Computed values

With r2SCAN+U, we obtain for a neutral Ni vacancy in Li3NiFeSc3O8 [R-3m] a change of the net moment by a vacancy of 4 μB.
With r2SCAN+rVV10, we obtain for a neutral Ba vacancy in Ba6Bi3O2 [I4/mmm] a change of the net moment by a vacancy of 0.00 μB.
Calculations on a neutral O vacancy in barium nickelate (BaNiO3) [R-3m] with r2SCAN+U yield a change of the net moment by a vacancy of 2 μB.
Calculations on a neutral N vacancy in Be4HfN4 [R3m] with r²SCAN yield a change of the net moment by a vacancy of 0.00 μB.
Calculations on a neutral S vacancy in Ca3CdS4 [Pm-3m] with r²SCAN yield a change of the net moment by a vacancy of 0.00 μB.
With r2SCAN+rVV10, we obtain for a neutral Te vacancy in Sb2TeSe5 [Cmcm] a change of the net moment by a vacancy of 0.00 μB.
With r2SCAN+D4, we obtain for a neutral Se vacancy in Bi4GeSe7 [P-3m1] a change of the net moment by a vacancy of 0.00 μB.
Calculations on a neutral C vacancy in Hf3Nb4C5 [P-1] with r²SCAN yield a change of the net moment by a vacancy of 0.00 μB.
Calculations on a neutral O vacancy in Gd2W4O15 [P21/c] with r²SCAN yield a change of the net moment by a vacancy of 0.00 μB.
With r²SCAN, we obtain for a neutral Mg vacancy in MgNiPt2 [P4/mmm] a change of the net moment by a vacancy of 0.35 μB.
Calculations on a neutral Mg vacancy in Mg4Pd12B [Im-3m] with r²SCAN yield a change of the net moment by a vacancy of 0.00 μB.
Calculations on a neutral Mo vacancy in MoB2O4 [I-42d] with r2SCAN+U yield a change of the net moment by a vacancy of 2 μB.
With r²SCAN, we obtain for a neutral O vacancy in IrOs2O6 [P42/mnm] a change of the net moment by a vacancy of 0.03 μB.
Calculations on a neutral Pb vacancy in lead(II) oxide (PbO) [P4/nmm] with r²SCAN yield a change of the net moment by a vacancy of 0.00 μB.
With r²SCAN, we obtain for a neutral N vacancy in Li13Zn11N12 [P1] a change of the net moment by a vacancy of 0.00 μB.
With r²SCAN, we obtain for a neutral N vacancy in ThHf5N8 [P4332] a change of the net moment by a vacancy of 0.00 μB.